## SnNi3Zn4Mg24O32 (I4/mmm)
r2SCANh results
theoretical band gap: 1.65 eV

## Y3Si6N11 (P4bm), (100) surface
HSE06, as a correction to r2SCAN results
HSE06 ionization potential: 5.68 eV
electron affinity χ calculated with HSE06: 1.34 eV